1. InSn<sub>2</sub>Se<sub>4</sub> [I-42d, no. 122], neutral In monovacancy (VIn), 28-atom cell: r2SCAN density of states within about 0.4 eV of the Fermi energy 0.240 states/eV per atom
2. NbRhNi2 [Pmmn], Pd substituting for Rh, 1 in 8: r2SCAN density of states within about 0.4 eV of the Fermi energy 0.625 states/eV per atom